Simulation summary

Calculations on Ca₃Y₉Al₁₈CrSiO₄₈ (P1) with r2SCAN+U yield a B_0 of 178 GPa.

With DFT (r2SCAN), we obtain for Cs₃Bi₂V₃O₁₂ (R3c) a calculated E_g (direct) of 3.50 eV.

Calculations on HfTi₂TaN₄ (P6₃/mmc) with DFT (r2SCAN) yield a formation energy per atom of -1.72 eV/atom.

With DFT (r2SCAN), we obtain for Cs2Ni2W3O12 (P213) a mean atomic volume of 16.5 A^3/atom.

With DFT (r2SCAN), we obtain for Sr2AlRhO6 (Fm-3m) a shear modulus of elasticity of 106 GPa and a modulus of elasticity in tension of 266 GPa.

Calculations on SrTh₂GeNb₂O₁₂ (C2/c) (temperature: 600) with DFT (r2SCAN) yield a Γ_4ph/Γ_total of heat-carrying phonons at 600 K (r2SCAN, BTE) of 19.7 % and a Λ_50 at 600 K (phonon BTE, r2SCAN) of 6.7 nm.

With r2SCAN+rVV10, we obtain for AgRh3As2Se6 (P1) a shear modulus of elasticity of 60 GPa and a modulus of elasticity in tension of 153 GPa.

With DFT (r2SCAN), we obtain for the (101) facet of ordered Zr₀.₂₅Ti₀.₇₅ (Pmmn) a surface energy per unit area of 2.00 J/m².